Relaxed structures from a DFT study of Si on Al's site at the Al core of the 30° Shockley partial in AlAs (F-43m)

They can include metastable forms and reference structures, such as a clean host or a free molecule. Learned potentials proposed many of the starting structures, and made any amorphous part.

The defect in the perfect supercell (Al287As288Si), relaxed in r2SCAN:
576
Lattice="20.8685 -19.675 0 20.8685 19.675 0 0 0 16.0646" pbc="T T T"
As 20.872 -17.215 0.001
Al 23.192 -16.395 0
As 16.234 -13.94 0.001
As 23.192 -13.935 -0.001
Al 18.553 -13.119 0
Al 25.511 -13.116 -0.001
As 11.597 -10.66 0.001
As 18.554 -10.659 -0.001
Al 13.916 -9.839 0.001
Al 20.872 -9.838 -0.001
Al 27.831 -9.838 0
As 13.916 -7.38 0
Al 9.278 -6.561 0.001
Al 16.234 -6.56 -0.001
Al 30.159 -6.539 0.021
As 9.278 -4.101 0.001
As 16.233 -4.1 -0.001
As 23.188 -4.099 -0.001
As 30.136 -4.092 0.002
As 37.109 -4.093 0.01
Al 4.643 -3.28 0.001
Al 11.597 -3.282 0
Al 18.551 -3.279 -0.001
Al 25.503 -3.276 0
Al 32.45 -3.296 0.025
As 4.641 -0.821 0.001
As 11.596 -0.822 0
As 18.551 -0.819 -0.001
As 25.506 -0.818 0
As 39.422 -0.819 0.003
Al 0.006 0.001 0.001
Al 6.96 -0.002 0
Al 13.915 -0.003 -0.001
Al 20.869 0.001 0
Al 27.823 0.002 0.002
Al 34.785 -0.005 0.005
As 6.959 2.459 -0.001
As 13.915 2.458 -0.001
As 20.87 2.46 0
As 27.827 2.46 0.001
As 34.783 2.452 0.001
Al 9.277 3.275 -0.001
Al 16.233 3.277 0
Al 23.189 3.28 0.001
Al 30.146 3.276 0.002
Al 37.102 3.276 0.002
As 9.276 5.738 -0.001
As 16.235 5.739 0.001
As 23.19 5.739 0.002
As 30.147 5.734 0.002
Al 11.595 6.543 0
Al 18.555 6.555 0.001
Al 25.509 6.558 0.002
Al 32.465 6.556 0.002
As 11.592 9.009 0.005
As 18.555 9.016 0.002
As 25.509 9.017 0.002
Al 20.876 9.836 0.002
Al 27.829 9.835 0.002
As 20.872 12.296 0.004
As 27.827 12.295 0.002
Al 23.193 13.116 0.003
As 23.192 15.575 0.002
Al 18.566 16.401 0.003
Al 19.714 -16.395 2.009
As 19.713 -13.937 2.008
As 26.667 -13.938 2.007
Al 15.075 -13.119 2.009
Al 22.032 -13.116 2.007
As 15.076 -10.66 2.008
As 22.034 -10.657 2.006
As 28.984 -10.66 2.008
Al 10.438 -9.84 2.01
Al 17.394 -9.839 2.008
Al 24.352 -9.837 2.006
As 10.437 -7.38 2.01
As 17.395 -7.379 2.007
As 24.359 -7.378 2.002
As 31.301 -7.384 2.016
Al 12.756 -6.56 2.009
Al 19.713 -6.558 2.006
Al 26.678 -6.557 2.002
Al 33.599 -6.54 2.013
As 5.8 -4.101 2.01
As 12.756 -4.101 2.008
As 19.711 -4.098 2.007
As 26.666 -4.099 2.006
As 33.628 -4.093 2.019
Al 8.119 -3.281 2.009
Al 15.074 -3.281 2.008
Al 22.028 -3.278 2.007
Al 28.977 -3.273 2.018
Al 35.948 -3.272 2.019
As 1.162 -0.821 2.009
As 8.118 -0.821 2.008
As 15.074 -0.821 2.008
As 22.029 -0.819 2.008
As 28.986 -0.818 2.009
As 35.945 -0.818 2.012
Al 3.482 -0.001 2.009
Al 10.437 -0.002 2.007
Al 17.392 0 2.008
Al 24.346 0.002 2.009
Al 31.306 -0.01 2.008
Al 38.266 0.002 2.012
As 31.308 2.449 2.006
As 3.481 2.458 2.008
As 10.437 2.459 2.007
As 17.392 2.461 2.009
As 24.348 2.46 2.009
As 38.263 2.459 2.01
Al 5.799 3.277 2.008
Al 12.756 3.276 2.007
Al 19.711 3.279 2.009
Al 26.667 3.28 2.01
Al 33.625 3.276 2.01
As 12.756 5.738 2.008
As 19.712 5.739 2.01
As 26.668 5.738 2.01
As 33.625 5.734 2.009
Al 8.116 6.553 2.009
Al 15.069 6.566 2.001
Al 22.031 6.558 2.01
Al 28.988 6.556 2.01
As 15.066 9.038 1.997
As 22.03 9.018 2.011
As 28.988 9.015 2.01
Al 10.431 9.829 2.015
Al 17.393 9.838 2.004
Al 24.351 9.837 2.011
As 17.373 12.298 2
As 24.348 12.296 2.011
Al 19.704 13.118 2.005
Al 26.669 13.115 2.01
As 19.713 15.575 2.012
Al 22.034 16.395 2.01
As 20.872 -17.216 4.017
Al 23.191 -16.397 4.016
As 16.235 -13.937 4.017
As 23.19 -13.937 4.016
Al 18.554 -13.117 4.016
Al 25.507 -13.119 4.016
As 11.598 -10.66 4.017
As 18.554 -10.658 4.015
As 25.508 -10.659 4.015
Al 13.916 -9.839 4.017
Al 20.873 -9.837 4.014
Al 27.824 -9.84 4.016
As 13.917 -7.38 4.016
As 20.876 -7.378 4.013
As 27.826 -7.38 4.015
Al 9.277 -6.561 4.018
Al 16.235 -6.56 4.016
Al 23.194 -6.558 4.012
Al 30.138 -6.556 4.024
As 9.278 -4.101 4.017
As 16.234 -4.1 4.016
As 23.189 -4.099 4.014
As 30.144 -4.099 4.018
As 37.105 -4.097 4.021
Al 4.641 -3.281 4.017
Al 11.597 -3.281 4.016
Al 18.552 -3.278 4.016
Al 25.505 -3.278 4.016
Al 32.459 -3.274 4.027
As 4.64 -0.822 4.017
As 11.596 -0.821 4.016
As 18.551 -0.818 4.016
As 25.508 -0.82 4.016
As 32.466 -0.82 4.019
As 39.423 -0.819 4.019
Al 0.005 0.001 4.018
Al 6.959 -0.003 4.016
Al 13.915 -0.002 4.015
Al 20.87 0.001 4.016
Al 27.825 0.002 4.018
Al 34.785 0.003 4.021
As 6.958 2.457 4.016
As 13.915 2.46 4.015
As 20.87 2.461 4.017
As 27.828 2.459 4.017
As 34.785 2.459 4.018
Al 9.276 3.275 4.015
Al 16.231 3.284 4.013
Al 23.189 3.28 4.018
Al 30.148 3.274 4.016
Al 37.104 3.28 4.018
As 9.276 5.735 4.015
As 16.229 5.749 4.011
As 23.189 5.739 4.018
As 30.148 5.733 4.017
Al 11.593 6.553 4.016
Al 18.55 6.561 4.015
Al 25.509 6.558 4.019
Al 32.466 6.556 4.017
As 11.595 9.014 4.017
As 18.547 9.022 4.015
As 25.508 9.017 4.019
Al 13.909 9.838 4.015
Al 20.869 9.838 4.016
Al 27.828 9.835 4.019
As 13.914 12.298 4.003
As 20.861 12.297 4.015
As 27.826 12.294 4.019
Al 16.232 13.122 4.017
Al 23.185 13.116 4.017
As 23.19 15.574 4.018
Al 18.557 16.399 4.019
Al 19.713 -16.395 6.025
As 19.712 -13.937 6.025
As 26.667 -13.939 6.023
Al 15.076 -13.117 6.025
Al 22.031 -13.117 6.024
As 15.076 -10.658 6.025
As 22.031 -10.658 6.023
As 28.985 -10.661 6.023
Al 10.438 -9.84 6.026
Al 17.395 -9.838 6.024
Al 24.348 -9.838 6.023
As 10.438 -7.381 6.025
As 17.397 -7.379 6.023
As 24.349 -7.379 6.022
As 31.306 -7.382 6.023
Al 12.757 -6.56 6.024
Al 19.716 -6.558 6.023
Al 26.664 -6.557 6.023
Al 33.619 -6.556 6.025
As 5.799 -4.102 6.026
As 12.756 -4.1 6.024
As 19.712 -4.099 6.023
As 26.666 -4.099 6.023
As 33.627 -4.1 6.026
Al 8.118 -3.282 6.025
Al 15.074 -3.28 6.023
Al 22.029 -3.279 6.023
Al 28.981 -3.276 6.025
Al 35.944 -3.275 6.026
As 1.163 -0.821 6.026
As 8.118 -0.822 6.024
As 15.074 -0.82 6.023
As 22.03 -0.819 6.024
As 28.986 -0.819 6.026
As 35.945 -0.819 6.027
Al 3.482 -0.002 6.025
Al 10.437 -0.003 6.024
Al 17.391 0.004 6.023
Al 24.348 0 6.024
Al 31.303 0.002 6.027
Al 38.264 0.002 6.026
As 3.48 2.458 6.024
As 10.436 2.457 6.023
As 17.39 2.467 6.023
As 24.35 2.459 6.025
As 31.307 2.458 6.027
As 38.263 2.46 6.026
Al 5.799 3.276 6.024
Al 12.754 3.276 6.023
Al 19.71 3.282 6.024
Al 26.668 3.279 6.026
Al 33.625 3.279 6.026
As 12.755 5.737 6.023
As 19.708 5.742 6.024
As 26.669 5.738 6.026
As 33.626 5.737 6.026
Al 8.116 6.554 6.023
Al 15.07 6.561 6.023
Al 22.028 6.56 6.025
Al 28.989 6.553 6.026
As 15.07 9.023 6.024
As 22.026 9.02 6.026
As 28.988 9.013 6.026
Al 10.431 9.833 6.023
Al 17.39 9.838 6.025
Al 24.347 9.837 6.026
As 17.387 12.298 6.026
As 24.342 12.296 6.026
Al 19.708 13.118 6.026
Al 26.665 13.114 6.026
As 19.712 15.576 6.026
Al 22.033 16.396 6.026
As 20.872 -17.216 8.033
Al 23.191 -16.397 8.033
As 16.235 -13.937 8.034
As 23.189 -13.938 8.032
Al 18.554 -13.117 8.033
Al 25.507 -13.119 8.031
As 11.598 -10.66 8.034
As 18.554 -10.658 8.033
As 25.507 -10.659 8.031
Al 13.916 -9.839 8.033
Al 20.872 -9.837 8.032
Al 27.823 -9.84 8.029
As 13.917 -7.38 8.032
As 20.875 -7.378 8.032
As 27.826 -7.38 8.03
Al 9.278 -6.561 8.033
Al 16.235 -6.56 8.031
Al 23.193 -6.558 8.033
Al 30.138 -6.555 8.022
As 9.278 -4.101 8.033
As 16.234 -4.1 8.031
As 23.189 -4.099 8.031
As 30.144 -4.099 8.031
As 37.104 -4.098 8.032
Al 4.641 -3.281 8.034
Al 11.597 -3.281 8.032
Al 18.551 -3.278 8.03
Al 25.505 -3.278 8.031
Al 32.459 -3.275 8.025
As 4.64 -0.822 8.033
As 11.596 -0.821 8.032
As 18.551 -0.818 8.03
As 25.508 -0.82 8.033
As 32.466 -0.82 8.034
As 39.422 -0.82 8.034
Al 0.005 0 8.034
Al 6.959 -0.003 8.033
Al 13.915 -0.002 8.031
Al 20.87 0.001 8.031
Al 27.825 0.002 8.033
Al 34.785 0.003 8.033
As 6.958 2.457 8.032
As 13.915 2.459 8.031
As 20.87 2.461 8.031
As 27.828 2.459 8.034
As 34.785 2.459 8.034
Al 9.276 3.274 8.031
Al 16.231 3.284 8.033
Al 23.189 3.28 8.032
Al 30.148 3.274 8.037
Al 37.104 3.28 8.034
As 9.276 5.735 8.03
As 16.229 5.748 8.035
As 23.189 5.739 8.032
As 30.148 5.733 8.036
Al 11.593 6.552 8.03
Al 18.55 6.56 8.034
Al 25.509 6.558 8.033
Al 32.466 6.555 8.035
As 11.594 9.013 8.029
As 18.547 9.021 8.035
As 25.508 9.017 8.033
Al 13.909 9.836 8.033
Al 20.869 9.838 8.035
Al 27.828 9.835 8.033
As 13.912 12.296 8.046
As 20.86 12.297 8.038
As 27.826 12.294 8.033
Al 16.231 13.12 8.034
Al 23.184 13.116 8.036
As 23.189 15.574 8.034
Al 18.556 16.398 8.033
Al 19.714 -16.395 10.041
As 19.713 -13.937 10.041
As 26.667 -13.938 10.039
Al 15.075 -13.119 10.042
Al 22.032 -13.117 10.04
As 15.076 -10.66 10.041
As 22.033 -10.657 10.04
As 28.984 -10.661 10.037
Al 10.438 -9.84 10.042
Al 17.394 -9.839 10.041
Al 24.351 -9.837 10.04
As 10.437 -7.381 10.041
As 17.395 -7.379 10.04
As 24.358 -7.378 10.042
As 31.3 -7.385 10.03
Al 12.756 -6.56 10.04
Al 19.713 -6.558 10.039
Al 26.676 -6.557 10.042
Al 33.597 -6.542 10.036
As 5.8 -4.101 10.041
As 12.756 -4.101 10.04
As 19.711 -4.099 10.039
As 26.665 -4.099 10.04
As 33.627 -4.095 10.033
Al 8.119 -3.281 10.041
Al 15.074 -3.281 10.039
Al 22.028 -3.278 10.039
Al 28.977 -3.274 10.031
Al 35.947 -3.272 10.034
As 1.162 -0.821 10.042
As 8.118 -0.821 10.04
As 15.074 -0.821 10.039
As 22.029 -0.819 10.039
As 28.986 -0.819 10.043
As 35.945 -0.819 10.041
Al 3.481 -0.002 10.041
Al 10.437 -0.003 10.04
Al 17.392 0 10.039
Al 24.346 0.001 10.04
Al 31.307 -0.011 10.046
Al 38.265 0.002 10.041
As 31.309 2.448 10.047
As 3.48 2.458 10.041
As 10.437 2.458 10.04
As 17.392 2.461 10.038
As 24.348 2.46 10.04
As 38.263 2.459 10.042
Al 5.799 3.276 10.04
Al 12.755 3.275 10.039
Al 19.711 3.279 10.039
Al 26.667 3.28 10.042
Al 33.625 3.275 10.044
As 12.755 5.737 10.037
As 19.711 5.739 10.039
As 26.668 5.738 10.042
As 33.625 5.734 10.043
Al 8.116 6.553 10.037
Al 15.069 6.564 10.046
Al 22.031 6.558 10.041
Al 28.988 6.556 10.042
As 15.066 9.035 10.05
As 22.03 9.017 10.041
As 28.988 9.015 10.042
Al 10.43 9.828 10.031
Al 17.392 9.836 10.045
Al 24.35 9.836 10.042
As 24.348 12.296 10.041
Al 19.702 13.117 10.049
Al 26.668 13.114 10.041
As 19.712 15.575 10.041
Al 22.034 16.395 10.042
As 17.37 12.296 10.053
As 20.872 -17.216 12.05
Al 23.192 -16.395 12.049
As 23.192 -13.936 12.048
Al 18.553 -13.119 12.049
Al 25.51 -13.116 12.048
As 11.597 -10.66 12.05
As 18.554 -10.659 12.049
As 25.513 -10.655 12.048
Al 13.916 -9.84 12.049
Al 20.872 -9.838 12.048
Al 27.83 -9.838 12.044
As 13.916 -7.38 12.049
As 20.874 -7.378 12.047
Al 9.278 -6.561 12.049
Al 16.234 -6.56 12.048
Al 23.191 -6.558 12.047
Al 30.156 -6.54 12.024
As 9.278 -4.101 12.049
As 16.234 -4.1 12.047
As 23.188 -4.099 12.047
As 30.135 -4.093 12.047
As 37.108 -4.093 12.043
Al 4.643 -3.28 12.049
Al 11.597 -3.282 12.048
Al 18.551 -3.279 12.047
Al 25.503 -3.276 12.047
Al 32.45 -3.299 12.028
As 4.641 -0.821 12.049
As 11.596 -0.822 12.048
As 18.551 -0.819 12.047
As 25.506 -0.819 12.048
Al 6.96 -0.002 12.049
Al 13.915 -0.003 12.047
Al 20.869 0 12.047
Al 27.822 0.002 12.049
Al 34.785 -0.006 12.049
As 6.959 2.458 12.048
As 13.915 2.457 12.047
As 20.87 2.46 12.048
Al 9.277 3.275 12.048
Al 16.233 3.276 12.046
Al 23.189 3.279 12.049
As 9.276 5.737 12.046
As 16.234 5.738 12.046
As 23.19 5.739 12.049
Al 11.595 6.542 12.046
Al 18.555 6.555 12.048
Al 25.509 6.558 12.05
As 11.592 9.008 12.039
As 18.555 9.016 12.048
As 25.509 9.017 12.05
Al 20.875 9.836 12.05
Al 27.829 9.835 12.05
As 20.871 12.295 12.049
As 27.827 12.295 12.049
Al 23.192 13.116 12.049
As 23.191 15.575 12.05
Al 18.566 16.401 12.05
As 16.234 -13.941 12.05
As 27.847 -7.378 12.057
As 32.471 -0.842 12.062
As 39.421 -0.819 12.05
Al 0.006 0.001 12.051
As 27.826 2.46 12.05
As 34.783 2.451 12.052
Al 30.146 3.275 12.051
Al 37.102 3.275 12.05
As 30.147 5.734 12.051
Al 32.465 6.556 12.051
Al 13.902 9.816 12.069
As 13.884 12.316 12.1
Al 16.247 13.135 12.073
Al 19.709 -16.401 14.057
As 19.711 -13.941 14.057
As 26.675 -13.929 14.055
Al 15.075 -13.119 14.058
Al 22.03 -13.118 14.056
As 15.075 -10.66 14.057
As 22.032 -10.658 14.055
As 29.002 -10.638 14.055
Al 10.438 -9.84 14.058
Al 17.394 -9.839 14.056
Al 24.35 -9.838 14.055
As 10.437 -7.38 14.057
As 17.395 -7.379 14.056
As 24.354 -7.378 14.055
As 31.366 -7.356 14.053
Al 12.756 -6.561 14.057
Al 19.713 -6.558 14.055
Al 26.669 -6.554 14.055
Si 33.624 -6.56 14.058
As 33.623 -4.165 14.06
As 5.8 -4.101 14.058
As 12.756 -4.101 14.056
As 19.711 -4.099 14.055
As 26.663 -4.097 14.055
Al 8.12 -3.282 14.057
Al 15.074 -3.281 14.056
Al 22.028 -3.278 14.055
Al 28.974 -3.272 14.057
Al 35.969 -3.3 14.059
As 1.165 -0.818 14.058
As 8.118 -0.822 14.057
As 15.074 -0.821 14.056
As 22.029 -0.819 14.056
As 28.983 -0.818 14.058
As 35.93 -0.842 14.059
Al 3.485 0.002 14.057
Al 10.437 -0.004 14.056
Al 17.392 0 14.056
Al 24.346 0.002 14.057
Al 31.302 -0.006 14.059
Al 38.258 -0.011 14.059
As 38.257 2.449 14.058
As 3.484 2.462 14.057
As 10.437 2.457 14.055
As 17.392 2.461 14.056
As 24.348 2.46 14.057
As 31.307 2.452 14.059
Al 5.803 3.283 14.056
Al 12.756 3.272 14.055
Al 19.712 3.278 14.056
Al 26.666 3.28 14.058
Al 33.624 3.276 14.059
As 12.756 5.734 14.055
As 19.713 5.738 14.057
As 26.668 5.738 14.058
As 33.625 5.734 14.058
Al 15.076 6.544 14.055
Al 8.127 6.565 14.055
Al 22.032 6.557 14.058
Al 28.988 6.556 14.059
As 15.082 9.009 14.056
As 22.032 9.017 14.058
As 28.988 9.015 14.058
Al 10.463 9.818 14.054
Al 17.403 9.829 14.057
Al 24.352 9.837 14.058
As 17.404 12.291 14.058
As 24.348 12.296 14.058
Al 19.726 13.119 14.059
Al 26.669 13.115 14.058
As 19.716 15.577 14.059
Al 22.038 16.398 14.059
Al 13.902 9.818 16.042
As 13.887 12.318 16.015
Al 16.249 13.135 16.045
As 25.514 -10.655 16.062
As 20.874 -7.378 16.063
As 27.849 -7.378 16.051
Al 23.191 -6.558 16.063
As 32.471 -0.84 16.057
